Simulation summary

ZnMnF6 (R-3), start: r²SCAN by DFT (r2SCAN) -> r²SCAN bandgap before the G₀W₀ correction 3.01 eV